{"formula": "wurtzite AlN with Ca on 8.33% of the cation sites and Ti on 8.33% of the cation sites", "case": "(0001) film at -3% biaxial strain, one quasi-random Al40Ca4Ti4N48 cell, lowest unconstrained path found for polarization reversal in 48 formula units", "xc": "r2SCAN", "remark": "not checked against measurements", "activation barrier for ferroelectric switching [meV per formula unit]": 85.0}
{"formula": "solid Ga2(CH2SiMe3)4(OiPr)2 (CH2SiMe3 has SMILES C[Si](C)(C)[CH2-])", "case": "hypothetical P1̄ molecular crystal with 2 formula units in the primitive cell, packing taken from the In analog", "xc": "rev-vdW-DF2", "average Ga-O bond distance [Å]": 1.990, "average Ga-C bond distance [Å]": 1.984, "smallest intermolecular C–H separation [Å]": 2.77, "nearest C–C distance between neighbouring molecules [Å]": 3.39, "nearest H–H distance between neighbouring molecules [Å]": 2.26}